Computed values

| formula | symmetry | case | method | remark | result |
|---|---|---|---|---|---|
| indium gallium zinc oxide | R3m | vacancy on the Zn sublattice, ordered model, q = -2, n_def = 1×10²⁰ cm⁻³, without phonon-carrier scattering | r2SCAN + T-matrix and Boltzmann transport | this method missed its lab check on dopants that give free carriers; the defect's scattering is probably a little low; the real, disordered material conducts heat much less well; a lower structure may have been missed; this charge state may not be the stable one | avg. phonon-defect relaxation rate 1/τ_def (f = 0.5 THz) 0.056 ns⁻¹; avg. phonon-defect relaxation rate 1/τ_def (f = 1 THz) 0.88 ns⁻¹; avg. phonon-defect relaxation rate 1/τ_def (f = 1.5 THz) 5.4 ns⁻¹; avg. phonon-defect relaxation rate 1/τ_def (f = 2 THz) 22 ns⁻¹; avg. phonon-defect relaxation rate 1/τ_def (f = 3 THz) 66 ns⁻¹; avg. phonon-defect relaxation rate 1/τ_def (f = 4 THz) 85 ns⁻¹ |
| diamond cubic Si | Fd-3m | Cr on Si's site, neutral, 2 unpaired electrons, 1e20 defects/cm³ | r2SCAN + T-matrix and Boltzmann transport | this method missed its lab check; leaves out scattering by the defect's spin or reorientation | avg. phonon-defect relaxation rate 1/τ_def (f = 1 THz) 0.17 ns⁻¹; avg. phonon-defect relaxation rate 1/τ_def (f = 1.5 THz) 1.0 ns⁻¹; avg. phonon-defect relaxation rate 1/τ_def (f = 2 THz) 4.4 ns⁻¹; avg. phonon-defect relaxation rate 1/τ_def (f = 3 THz) 260 ns⁻¹; avg. phonon-defect relaxation rate 1/τ_def (f = 4 THz) 150 ns⁻¹; avg. phonon-defect relaxation rate 1/τ_def (f = 6 THz) 110 ns⁻¹ |
| gallium arsenide | - | F_As defect, neutral, off-site F, vacancy–interstitial-like, defect concentration 1×10²⁰ cm⁻³ | HSE06 (partly with r2SCAN force constants) + T-matrix and Boltzmann transport | the same calculation in r2SCAN missed its lab check | avg. phonon-defect relaxation rate 1/τ_def (f = 0.5 THz) 0.11 ns⁻¹; avg. phonon-defect relaxation rate 1/τ_def (f = 1 THz) 2.2 ns⁻¹; avg. phonon-defect relaxation rate 1/τ_def (f = 1.5 THz) 26 ns⁻¹; avg. phonon-defect relaxation rate 1/τ_def (f = 2 THz) 61 ns⁻¹; avg. phonon-defect relaxation rate 1/τ_def (f = 3 THz) 82 ns⁻¹; avg. phonon-defect relaxation rate 1/τ_def (f = 4 THz) 130 ns⁻¹ |
| aluminum nitride | - | Sr_Al defect, N_defect = 1e20 cm^-3, charge state -1, free-carrier scattering omitted | r2SCAN + T-matrix and Boltzmann transport | this method missed its lab check on dopants that give free carriers; the defect's scattering is probably a little low | avg. phonon-defect relaxation rate 1/τ_def (f = 2 THz) 5.0 ns⁻¹; avg. phonon-defect relaxation rate 1/τ_def (f = 3 THz) 370 ns⁻¹; avg. phonon-defect relaxation rate 1/τ_def (f = 4 THz) 200 ns⁻¹; avg. phonon-defect relaxation rate 1/τ_def (f = 6 THz) 100 ns⁻¹; avg. phonon-defect relaxation rate 1/τ_def (f = 8 THz) 120 ns⁻¹; avg. phonon-defect relaxation rate 1/τ_def (f = 12 THz) 110 ns⁻¹ |
| 3C-SiC | F-43m | Ir on Si's site, charge +1, no free-carrier scattering, 1e20 defects/cm³ | PBEsol (partly with r2SCAN force constants) + T-matrix and Boltzmann transport | the same calculation in r2SCAN missed its lab check on dopants that give free carriers; the defect's scattering is probably a little low; from a small supercell, whose images affect the defect strongly | avg. phonon-defect relaxation rate 1/τ_def (f = 2 THz) 6.3 ns⁻¹; avg. phonon-defect relaxation rate 1/τ_def (f = 3 THz) 430 ns⁻¹; avg. phonon-defect relaxation rate 1/τ_def (f = 4 THz) 200 ns⁻¹; avg. phonon-defect relaxation rate 1/τ_def (f = 6 THz) 55 ns⁻¹; avg. phonon-defect relaxation rate 1/τ_def (f = 8 THz) 78 ns⁻¹; avg. phonon-defect relaxation rate 1/τ_def (f = 12 THz) 90 ns⁻¹ |
| magnesium oxide | - | P_O defect, neutral charge state, 1 unpaired electron, defect concentration 1 × 10²⁰ cm⁻³ | r2SCAN + T-matrix and Boltzmann transport | this method missed its lab check; leaves out scattering by the defect's spin or reorientation; the change in the bonds probably reaches beyond the atoms calculated | avg. phonon-defect relaxation rate 1/τ_def (f = 2 THz) 2.2 ns⁻¹; avg. phonon-defect relaxation rate 1/τ_def (f = 3 THz) 16 ns⁻¹; avg. phonon-defect relaxation rate 1/τ_def (f = 4 THz) 79 ns⁻¹; avg. phonon-defect relaxation rate 1/τ_def (f = 6 THz) 320 ns⁻¹; avg. phonon-defect relaxation rate 1/τ_def (f = 8 THz) 220 ns⁻¹; avg. phonon-defect relaxation rate 1/τ_def (f = 12 THz) 250 ns⁻¹ |
| α-alumina | - | Cl_O defect, N_defect = 1e20 cm^-3, charge state +1, free-carrier scattering omitted | r2SCAN + T-matrix and Boltzmann transport | this method missed its lab check on dopants that give free carriers; the defect's scattering is probably a little low | avg. phonon-defect relaxation rate 1/τ_def (f = 2 THz) 0.28 ns⁻¹; avg. phonon-defect relaxation rate 1/τ_def (f = 3 THz) 1.6 ns⁻¹; avg. phonon-defect relaxation rate 1/τ_def (f = 4 THz) 6.2 ns⁻¹; avg. phonon-defect relaxation rate 1/τ_def (f = 6 THz) 110 ns⁻¹; avg. phonon-defect relaxation rate 1/τ_def (f = 8 THz) 130 ns⁻¹; avg. phonon-defect relaxation rate 1/τ_def (f = 12 THz) 140 ns⁻¹ |
| bromellite (beryllium oxide) | - | F_O defect, N_defect = 1e20 cm^-3, charge state +1, free-carrier scattering omitted | HSE06 (partly with r2SCAN force constants) + T-matrix and Boltzmann transport | the same calculation in r2SCAN missed its lab check on dopants that give free carriers; the defect's scattering is probably a little low | avg. phonon-defect relaxation rate 1/τ_def (f = 3 THz) 0.22 ns⁻¹; avg. phonon-defect relaxation rate 1/τ_def (f = 4 THz) 0.78 ns⁻¹; avg. phonon-defect relaxation rate 1/τ_def (f = 6 THz) 15 ns⁻¹; avg. phonon-defect relaxation rate 1/τ_def (f = 8 THz) 39 ns⁻¹; avg. phonon-defect relaxation rate 1/τ_def (f = 12 THz) 59 ns⁻¹; avg. phonon-defect relaxation rate 1/τ_def (f = 16 THz) 45 ns⁻¹ |
| beta-gallium oxide | C2/m | W_Ga defect, q = +3 defects on Ga(oct) sites at 1E20/cm³, excl. free-carrier scattering | PBEsol (partly with r2SCAN force constants) + T-matrix and Boltzmann transport | the same calculation in r2SCAN missed its lab check on dopants that give free carriers; the defect's scattering is probably a little low; the change in the bonds probably reaches beyond the atoms calculated | avg. phonon-defect relaxation rate 1/τ_def (f = 1.5 THz) 250 ns⁻¹; avg. phonon-defect relaxation rate 1/τ_def (f = 2 THz) 210 ns⁻¹; avg. phonon-defect relaxation rate 1/τ_def (f = 3 THz) 160 ns⁻¹; avg. phonon-defect relaxation rate 1/τ_def (f = 4 THz) 130 ns⁻¹; avg. phonon-defect relaxation rate 1/τ_def (f = 6 THz) 140 ns⁻¹ |
| carbon | Fd-3m | Cd_C defect, N_defect = 1e20 cm^-3, charge state -2, free-carrier scattering omitted | HSE06 (partly with r2SCAN force constants) + T-matrix and Boltzmann transport | the same calculation in r2SCAN missed its lab check on dopants that give free carriers; from a small supercell, whose images affect the defect strongly | avg. phonon-defect relaxation rate 1/τ_def (f = 4 THz) 9.8 ns⁻¹; avg. phonon-defect relaxation rate 1/τ_def (f = 6 THz) 1200 ns⁻¹; avg. phonon-defect relaxation rate 1/τ_def (f = 8 THz) 97 ns⁻¹; avg. phonon-defect relaxation rate 1/τ_def (f = 12 THz) 58 ns⁻¹; avg. phonon-defect relaxation rate 1/τ_def (f = 16 THz) 110 ns⁻¹; avg. phonon-defect relaxation rate 1/τ_def (f = 24 THz) 120 ns⁻¹ |
| zinc oxide | - | Fe_Zn defect, q = +1, S = 5/2, without phonon–carrier scattering, n_def = 1×10²⁰ cm⁻³ | r2SCAN + T-matrix and Boltzmann transport | this method missed its lab check on dopants that give free carriers; the defect's scattering is probably a little low; leaves out scattering by the defect's spin or reorientation; the longest shear waves are probably too slow | avg. phonon-defect relaxation rate 1/τ_def (f = 0.5 THz) 0.0038 ns⁻¹; avg. phonon-defect relaxation rate 1/τ_def (f = 1 THz) 0.057 ns⁻¹ |
| BN | F-43m | As on N's site, charge +2, no free-carrier scattering, 1e20 defects/cm³ | r2SCAN + T-matrix and Boltzmann transport | this method missed its lab check on dopants that give free carriers; the defect's scattering is probably a little low; rough, as its electronic state depends on the k-points; the force constants are rough | avg. phonon-defect relaxation rate 1/τ_def (f = 3 THz) 2.1 ns⁻¹; avg. phonon-defect relaxation rate 1/τ_def (f = 4 THz) 8.6 ns⁻¹; avg. phonon-defect relaxation rate 1/τ_def (f = 6 THz) 210 ns⁻¹; avg. phonon-defect relaxation rate 1/τ_def (f = 8 THz) 490 ns⁻¹; avg. phonon-defect relaxation rate 1/τ_def (f = 12 THz) 240 ns⁻¹; avg. phonon-defect relaxation rate 1/τ_def (f = 16 THz) 200 ns⁻¹ |
| zinc-blende InAs | F-43m | Te on As's site, charge +1, no free-carrier scattering, 1e20 defects/cm³ | PBEsol (partly with r2SCAN force constants) + T-matrix and Boltzmann transport | the same calculation in r2SCAN missed its lab check on dopants that give free carriers; the defect's scattering is probably a little low; the host's gap nearly or wholly closes in this functional | avg. phonon-defect relaxation rate 1/τ_def (f = 0.5 THz) 0.041 ns⁻¹; avg. phonon-defect relaxation rate 1/τ_def (f = 1 THz) 3.6 ns⁻¹; avg. phonon-defect relaxation rate 1/τ_def (f = 1.5 THz) 20 ns⁻¹; avg. phonon-defect relaxation rate 1/τ_def (f = 2 THz) 8.2 ns⁻¹ |
| cubic BAs | F-43m | H on As's site, neutral, H relaxed off the site, 1e20 defects/cm³ | r2SCAN + T-matrix and Boltzmann transport | this method missed its lab check | avg. phonon-defect relaxation rate 1/τ_def (f = 1.5 THz) 1.2 ns⁻¹; avg. phonon-defect relaxation rate 1/τ_def (f = 2 THz) 4.1 ns⁻¹; avg. phonon-defect relaxation rate 1/τ_def (f = 3 THz) 28 ns⁻¹; avg. phonon-defect relaxation rate 1/τ_def (f = 4 THz) 99 ns⁻¹; avg. phonon-defect relaxation rate 1/τ_def (f = 6 THz) 89 ns⁻¹; avg. phonon-defect relaxation rate 1/τ_def (f = 8 THz) 86 ns⁻¹ |